First-principles data

## F3 Mn1 (C2/c, #15)
r2SCAN+U results
averaged Mn self-IFC: 388 N/m
averaged F self-IFC: 123 N/m